| Compound | Symmetry | Case | Functional | Result |
|---|---|---|---|---|
| monoclinic ordered CdGeAs₁.₅P₀.₅ | C2 | antimony substituting for germanium, in the growth that favours it most | r2SCAN+rVV10 with HSE06 band edges | formation energy E_f of the defect with charge +1 for a Fermi level at the top of the valence band 0.36 eV; formation energy E_f of the defect with charge 0 for a Fermi level at the top of the valence band 1.18 eV; formation energy E_f of the defect with charge -1 for a Fermi level at the top of the valence band 2.51 eV |
| DyCuSb2 | P4/nmm | (101) surface, ending in Sb over CuSb | DFT (r2SCAN) | shift of the outer Sb atoms toward the vacuum, relative to the slab midplane -0.03 Å |